Computed values

We ran PBEsol on rhombohedral ordered CdS0.2Se0.8 (No. 160) (biaxial ε_∥ = +3%, (001) plane) and found that its hole effective mass (harmonic mean over directions) is 0.397 m0, its E_strain is 12.55 meV atom⁻¹ and its average in-plane normal stress (+ tensile, − compressive) is 2.520 GPa. When monoclinic TaSbO5 (No. 6) is calculated with HSE06, the computed minimum direct energy gap is 3.850 eV. We ran PW91 on an isolated sheet of ordered GaSe0.5S0.5 (+1% uniaxial strain along the shortest lattice vector) (remark: doubtful) and found that its hole effective mass (harmonic mean over directions) is 2.107 m0. We ran PBE on PtAl4 (Ccce) (remark: doubtful: the k-mesh, or the interpolation on it, may be too coarse) and found that its N(E) within ~0.2 eV of E_F is 0.382 states/eV per atom. When LaScO3 (R-3c) (at 4 GPa) is calculated with PBEsol, the hole effective mass (harmonic mean over directions) is 0.813 m0. When AgLiCl2 (R-3m) (+1% uniaxial strain along [0001], other dimensions held) is calculated with PBEsol, the mean nearest-neighbour distance is 2.620 Å, the shortest Ag–neighbor distance in the first coordination shell is 2.728 Å and the maximum distance from Ag to its first-shell neighbors is 2.728 Å. We ran vdW-DF2 on 1T-HfSe2 (biaxial ε_∥ = +1%, (0001) plane) and found that its conduction-band effective mass is 0.62 m0. We ran LDA on monoclinic ordered In0.8Ga0.2P (No. 8) (biaxial ε_∥ = +3%, (010) plane) and found that its E_strain is 18.74 meV atom⁻¹ and its average in-plane normal stress (+ tensile, − compressive) is 4.149 GPa. We ran PET-OMat-S (machine-learned potential) on orthorhombic Al3PAs2 (No. 44) (+1% strain applied along the [100] axis) and found that its volume is 23 Å^3/atom. We ran LDA on tetragonal ordered Mg0.5Hg0.5S (No. 115) (fixed CdHgS2 cell) and found that its conduction-band effective mass is 0.11 m0. When monoclinic ordered Hf0.5Zr0.5O2 (No. 7) (uniaxial [001] strain of -2.4%, laterally clamped) is calculated with PBEsol, the E_strain is 8.594 meV atom⁻¹ and the uniaxial stress σ (positive in tension) is -10.19 GPa. We ran RPBE on trigonal ordered Sn0.375Ge0.625 (No. 156) and found that its N(E) within ~0.2 eV of E_F is 0.135 states/eV per atom. We ran PBE on Fe3AsO7 (R3m) (spins ferromagnetic) and found that its lattice parameter a is 8.263 Å, its c-axis lattice parameter is 7.133 Å, its ρ is 4.186 g/cm^3 and its mean nearest-neighbour distance is 1.830 Å. When BaFeF4 (Cmc21) is calculated with RPBE, the magnetization M is 0.7 Bohr magnetons per atom. We ran r2SCAN on monoclinic WMoN (tungsten molybdenum nitride) (No. 10) and found that its volume is 12 Å^3/atom. We ran PBEsol on orthorhombic NbW2ReS8 (niobium tungsten rhenium sulfide) (No. 25) (remark: doubtful: it includes the strain energy of another functional's geometry) and found that its ΔH_f is -1.0 eV per atom.